DFT results

formula & system & functional & remark & result \\
\hline
gaseous Co(allyl)(CO)2 & name: (allyl)dicarbonylcobalt & ωB97M-V//ωB97X-D3(BJ) & not checked against measurements; the double hybrid and the other functionals disagree & ionisation energy (vertical) 6.86 eV; AIE 6.57 eV; adiabatic electron affinity (EA_a) 0.80 eV \\
gas-phase ligand exchange WH2Cp2 + Al(CH3)3 → WH(CH3)Cp2 + AlH(CH3)2 & - & ωB97X-D3(BJ) & - & reaction entropy ΔS$_r$ (298 K, 1 bar) -0.5 J/(mol K); change in zero-point energy on reaction 1.3 kJ mol⁻¹ \\